First-principles data

Crystal	Symmetry	System	Theory	Energy above the competing-phase mixture (RPBE) [meV per atom]
AlCo<sub>2</sub>Ge<sub>2</sub>	P-3m1, trigonal	compare: mixture	RPBE against the same mixture	40
SnCs<sub>2</sub>GeBr<sub>6</sub>	P2<sub>1</sub>/m, monoclinic	compare: mixture	RPBE against the same mixture	-74
In<sub>2</sub>PdMg<sub>2</sub>	P4/mmm, tetragonal	compare: mixture	RPBE against the same mixture	7
LiH2AsO4	Fdd2	compare: mixture	RPBE against the same mixture	-7